DFT results

| compound | symmetry | system | theory | result |
|---|---|---|---|---|
| Ta2Ni3 | P4/nmm | +1% biaxial strain in the (001) plane | rSCAN | average DOS within approximately ±0.2 eV of the Fermi level 0.452 states/eV per atom |
| Co3Cu | P-6m2 | -1.6% biaxial strain in the (0001) plane | PBEsol | average DOS within approximately ±0.2 eV of the Fermi level 0.984 states/eV per atom; avg. Fermi velocity v_F 2.800 10⁵ m/s; near-E_F spin polarization -65.69 %; largest local spin magnetic moment μ_spin 1.548 μ_B; energy relative to the unstrained structure 8.548 meV/atom; mean in-plane stress σ_∥ (positive = tensile) -8.287 GPa |